We ran GGA-PBE on monoclinic InAlO₃ in Cm, #8 (under biaxial strain of +1% in the (010) plane) and found that its first-shell O bond distance (max.) is 2.147 Å and its strain perpendicular to the (010) plane is -0.461 %.
We ran PET-OMat-S (machine-learned potential) on trigonal ScAlP₂ in P3m1, #156 and found that its lowest q = 0 optical phonon frequency ν_opt (minus sign if imaginary) is 68.73 1/cm.
When CdZn2S3 in P3m1 (+2.4% biaxial strain in the (0001) plane) is calculated with GGA-PBE, the cell parameter a is 4.047 Å, the lattice parameter c is 9.635 Å, the crystal density is 4.124 g/cm³, the mean nearest-neighbour distance is 2.397 Å, the shortest S–neighbor distance in the first coordination shell is 2.349 Å and the first-shell S bond distance (max.) is 2.561 Å.
When a nanosheet of ZrSnTe₄ is calculated with GGA-PBE, the density of states N(E) averaged over approximately E_F ± 0.2 eV is 0.330 states/eV per atom.
When orthorhombic Al₂AsSb in Pmn2₁, #31 (uniaxially strained by -4.5% along [010]) is calculated with GGA-PBEsol (remark: doubtful), the reciprocal of the direction-averaged inverse hole effective mass is 0.302 m₀.
When MgCdS2 in P3m1 (on the lattice of MgCdSe2) is calculated with GGA-PBE (remark: without LO-TO splitting), the top zone-centre optical mode is 243 1/cm.
When tetragonal Sr₂PtTeO₆ in I4/m, #87 is calculated with PET-OMat-S (machine-learned potential), the lowest q = 0 optical phonon frequency ν_opt (minus sign if imaginary) is -72.78 1/cm.
When tetragonal La₂ScAlO₆ in P4/mmm, #123 is calculated with GGA-PBEsol, the reciprocal of the direction-averaged inverse hole effective mass is 0.750 m₀.
When orthorhombic indium bismuthide (InBi) in Pmmn, #59 is calculated with GGA-PBEsol, the cell parameter a is 5.549 Å, the lattice parameter b is 6.201 Å, the lattice parameter c is 3.370 Å, the crystal density is 9.271 g/cm³ and the mean nearest-neighbour distance is 3.101 Å.
When double perovskite BYNO (+5.4% [110]/[001] shear strain) is calculated with GGA-PBEsol (remark: doubtful), the lowest q = 0 optical phonon frequency ν_opt (minus sign if imaginary) is -107.2 1/cm.
We ran PET-OMat-S (machine-learned potential) on trigonal Cd₆SSe₄Te in P3m1, #156 and found that its C44 is 13.07 GPa, its ν (Hill average) is 0.342, its polycrystalline P-wave velocity is 3.483 km s⁻¹, its speed of sound (shear waves, polycrystal) is 1.705 km s⁻¹ and its θ_D from the mean sound velocity is 183.0 K.
We ran PET-OMat-S (machine-learned potential) on hexagonal La₂Pd₄Ga₃Al₃ in P6/mmm, #191 (under biaxial strain of +2% in the (101̄0) plane) and found that its strain energy per atom is 7.591 meV atom⁻¹ and its average in-plane stress (tensile positive) is 3.138 GPa.
When AgCuSnBi in P3m1 is calculated with rev-vdW-DF2, the V/N is 23.4 Å³ per atom.
We ran PET-OMAD-S (machine-learned potential) on tetragonal GeGa in I4̄m2, #119 and found that its ΔH_f is 0.09 eV/atom.
When 27R-silicon carbide (under biaxial strain of -0.5% in the (0001) plane) is calculated with Vashishta (force field), the strain energy per atom is 0.733 meV atom⁻¹ and the average in-plane stress (tensile positive) is -2.319 GPa.
When WMoSSe3 in Pmn21 (+1% biaxial strain in the (010) plane, other dimensions held) is calculated with GFN1-xTB (tight binding), the CBM effective mass is 0.79 m₀.